Computed values

the elementary step CH<sub>3</sub>C(NH)NH<sub>2</sub>* → CH<sub>3</sub>C(N)NH<sub>2</sub>* + H* at the Al/Co-terminated (110) surface of CoAl was studied in rev-vdW-DF2 (remark: this method missed its lab check), where its activation barrier from the adsorbed reactant equals 0.48 eV and its energy of the transition state relative to the gas-phase reactant equals -1.31 eV. the dissociation of adsorbed cyclo[CH(SiI<sub>3</sub>)CHCHCHCH] into adsorbed Cp and SiI<sub>3</sub> on the Si-terminated C49-TiSi<sub>2</sub>(021) surface (lattice parameters a < c < b) was studied in r2SCAN+rVV10//rev-vdW-DF2 (remark: the same calculation in rev-vdW-DF2 missed its lab check), where its activation barrier from the adsorbed reactant equals 1.25 eV and its energy of the transition state relative to the gas-phase reactant equals -0.28 eV. Within optB88-vdW//rev-vdW-DF2, CH<sub>2</sub>CO* dissociation into CH<sub>2</sub>* and CO* on Pt(111) (remark: the same calculation in rev-vdW-DF2 missed its lab check) is found to have an activation barrier from the adsorbed reactant of 0.99 eV and an energy of the transition state relative to the gas-phase reactant of -0.84 eV. the rearrangement of adsorbed Ta(NH)I to adsorbed Ta(HI)N on the N-terminated (10-11) surface of ε-TaN was studied in optB88-vdW//rev-vdW-DF2 (remark: the same calculation in rev-vdW-DF2 missed its lab check; only an estimate, as no saddle converged), where its activation barrier from the adsorbed reactant equals 2.62 eV. cleavage of a bond to H in SiH<sub>3</sub>N(C(CH<sub>3</sub>)(NCH<sub>3</sub>))(CH<sub>3</sub>)* forming SiH<sub>2</sub>N(C(CH<sub>3</sub>)(NCH<sub>3</sub>))(CH<sub>3</sub>)* and H* on δ-Ni<sub>2</sub>Si(100) with Ni termination (lattice constants b < a < c) was studied in RPBE//rev-vdW-DF2 (remark: it probably has a faster way to split; the top lies below the separated reactants or products), where its activation barrier from the adsorbed reactant equals 0.03 eV and its energy of the transition state relative to the gas-phase reactant equals -1.43 eV. Within optB88-vdW//rev-vdW-DF2, CCC(a) → C2(a) + C(a) on the molybdenum (321) surface (remark: the same calculation in rev-vdW-DF2 missed its lab check) is found to have an activation barrier from the adsorbed reactant of 0.44 eV. the elementary step MoO<sub>2</sub>(NH<sub>3</sub>)Cl* → MoO<sub>2</sub>(HCl)(NH<sub>2</sub>)* on β-Mo<sub>2</sub>N(001) with Mo/N termination was studied in rev-vdW-DF2 (remark: this method missed its lab check; only an estimate, as no saddle converged), where its activation barrier from the adsorbed reactant equals 1.61 eV. Within r2SCAN+rVV10//rev-vdW-DF2, the elementary step CH<sub>3</sub>NH* → CH<sub>3</sub>N* + H* at the Si/Ti-terminated (0001) surface of Ti<sub>5</sub>Si<sub>3</sub> (remark: the same calculation in rev-vdW-DF2 missed its lab check; run without spin, with rev-vdW-DF2's change with spin added; the program warned about an electronic state) is found to have an activation barrier from the adsorbed reactant of 0.38 eV. Within RPBE//rev-vdW-DF2, the reaction Al(CH3CH(CH2)CH3)(dmap)* → Al(dmap)* + CH3CH(CH2)CH3* on Al/Ni-terminated NiAl(110) (dmap: 1-dimethylamino-2-propoxide) is found to have an activation barrier from the adsorbed reactant of 1.21 eV. the reaction Rh(CH3C(O)CHC(CH2)O)(acac)2* → Rh(acac)2* + CH3C(O)CHC(CH2)O* on Rh(111) (acac: acetylacetonate) was studied in optB88-vdW//rev-vdW-DF2 (remark: the same calculation in rev-vdW-DF2 missed its lab check), where its activation barrier from the adsorbed reactant equals 0.92 eV. Within r2SCAN+rVV10//rev-vdW-DF2, CH<sub>2</sub>C(a) → CH<sub>2</sub>(a) + C(a) on a tetragonal WSi<sub>2</sub>(112) slab terminated by Si (remark: the same calculation in rev-vdW-DF2 missed its lab check; the surface itself rearranges; the saddle has no imaginary mode on a rigid slab; the saddle is mainly another motion than the bond's breaking) is found to have an activation barrier from the adsorbed reactant of 1.21 eV. Within r2SCAN+rVV10//rev-vdW-DF2, CH<sub>3</sub>C(C)C(CH)CH<sub>3</sub>* → CH<sub>3</sub>C(C)C(C)CH<sub>3</sub>* + H* on Ru/Si-terminated RuSi(110) with the CsCl structure (remark: the same calculation in rev-vdW-DF2 missed its lab check) is found to have an activation barrier from the adsorbed reactant of 0.40 eV. TiHBr<sub>3</sub>(ads) → TiBr<sub>3</sub>(ads) + H(ads) on Al-terminated Al<sub>3</sub>Ti(110) was studied in RPBE//rev-vdW-DF2, where its activation barrier from the adsorbed reactant equals 0.69 eV. Within rev-vdW-DF2, the rearrangement of Ti(NH<sub>3</sub>)Cl<sub>3</sub>* into Ti(HCl)(NH<sub>2</sub>)Cl<sub>2</sub>* on the N/Ti termination of TiN(100) (remark: this method missed its lab check; further bonds break past the saddle) is found to have an activation barrier from the adsorbed reactant of 1.80 eV. CH<sub>2</sub>CH<sub>2</sub>OH* → CH<sub>2</sub>CHOH* + H* on Ni(111) was studied in r2SCAN+rVV10//rev-vdW-DF2 (remark: the same calculation in rev-vdW-DF2 missed its lab check), where its activation barrier from the adsorbed reactant equals 0.38 eV. Within rev-vdW-DF2, the reaction Ru(dmbd)(CO)3* → Ru(dmbd)(CO)2* + CO* on Ru(0001) precovered with 7.5 H per nm² (1.59 nm² cell, dmbd: 2,3-dimethylbutadiene) (remark: this method missed its lab check on clean surfaces' barriers; a ligand is bound by another atom than usual) is found to have an activation barrier from the adsorbed reactant of 0.24 eV.